Within GGA-PBEsol, cubic FeNiRh4S8 [F-43m] is found to have an energy of mixing from FeRh2S4 and NiRh2S4 in the Fd-3m structure of -8.967 meV/atom and a density of states within about 0.4 eV of the Fermi level of 0.572 states/eV per atom.